First-principles data

breakup of surface-bound Mo(C$_6$H$_6$)$_2$ into adsorbed Mo(C$_6$H$_6$) and C$_6$H$_6$ fragments on the (321) face of molybdenum already carrying 6.6 CO per square nanometer, cell cross-section 1.67 nm^2 by harmonic transition-state theory on rev-vdW-DF2 (remark: this method missed its lab check on clean surfaces' barriers; a bond is so stretched that an adsorbate may be little more than its pieces; the saddle has no imaginary mode on a rigid slab; a lower path may have been missed; may be too fast, as any rise to the separated fragments isn't counted) -> log10 of the forward rate coefficient in s⁻¹ at 200 °C 6.4, log10 of the forward rate coefficient in s⁻¹ at 300 °C 7.5, log10 of the forward rate coefficient in s⁻¹ at 400 °C 8.3